Computed values

1. GeSiO4 (space group Cmmm): DFT-PBEsol (remark: without LO-TO splitting) highest Γ-point phonon frequency 872 cm⁻¹
2. γ′-TiNi3: MEAM (force field) (remark: without LO-TO splitting) highest Γ-point phonon frequency 308 cm⁻¹
3. BaSrTe2 (space group R-3m), +3% uniaxial strain along [11-20]: r2SCAN+D3(BJ)-ATM (remark: without LO-TO splitting) highest Γ-point phonon frequency 133 cm⁻¹
4. La3LuO6 (space group P3m1), +3.6% uniaxial strain along [0001], other dimensions held: DFT-PBEsol (remark: without LO-TO splitting) highest Γ-point phonon frequency 526 cm⁻¹